Calculated properties

formula	symmetry	case	functional	mean outward shift of the defect site's first shell of neighbours [Å]	largest shift of a host atom [Å]
Co2 Cu3 Zr3	P31m	neutral Cu-on-Zr antisite (Cu_Zr), 24-atom supercell	r2SCAN meta-GGA	-0.129	0.359
RuAl6Si2	P31m	neutral Si vacancy, 27-atom cell	r2SCAN meta-GGA	-0.002	0.143